InRhF6 (C2/m, No. 12) | PET-MAD-S 1.6+D3(BJ) (machine-learned potential) | bulk modulus: 51 GPa
LaAg2SnGe (I4mm, No. 107) | PET-OMAD-S (machine-learned potential) | bulk modulus: 76 GPa